Crystal, Symmetry, Functional, ⟨q_Bader⟩(Tl) [e], ⟨q_Bader⟩(Y) [e], ⟨q_Bader⟩(Cu) [e], ⟨q_Bader⟩(Se) [e]
TlY2CuSe4, "Cmcm, #63", r2SCAN+rVV10, 0.61, 1.95, 0.33, -1.21